At the DFT-PBEsol level, Mo2InGaO8 (Imm2, No. 44) (+1.5% shear strain between [001] and [010]) shows a net magnetic moment μ of 0.15 μB per atom. According to DFT (r2SCAN), In6GaAsP2Sb4 (Cm, No. 8) has an a of 19.23 Å, a lattice constant b of 4.417 Å, a c-axis length of 10.77 Å, a volumetric mass density of 5.405 g/cm3, an average nearest-neighbour interatomic distance of 2.632 Å and an interaxial angle β in the conventional cell of 111.8 °.